Computed values

Compound, System, Functional, Remark, "Fermi-contact term A_iso for W-183, atom of highest spin density, q = -1 [MHz]"
near-interfacial O_i defect in the a-HfO₂/single-layer WS₂ heterostructure, "0.1 Å into the monolayer WS2 from interface 1, bonded to 1 S at charge 0, bonded to 1 H + 1 Hf at charge -2", HSE06+D3(BJ), one site in one model; this method missed its lab check, 39.7